DFT results

rev-vdW-DF2 gives the band of the umbrella of CH3 bonded to Si (3 modes per cell) at the reacting site after the step O-H* + SiMe3Cl → O-SiMe3* + HCl on amorphous SiO2 with 4.1 OH per nm² (1.5 nm² cell) (remark: such values missed their lab check in r2SCAN+rVV10; one small patch, and a learned potential made the glass; the product may have lower forms) a harmonic wavenumber (intensity-weighted mean) of 1238 cm-1.
rev-vdW-DF2 gives the band of the bend of GeH bonded to Si (one mode per cell) at the reacting site after the step GeH3* → GeH* + H2(g) (at two bonded surface atoms (Si-GeH3 and Si-H)) on otherwise H-covered Si(110) (1.3 nm² cell) (remark: the product may have lower forms) a harmonic wavenumber of 518 cm-1.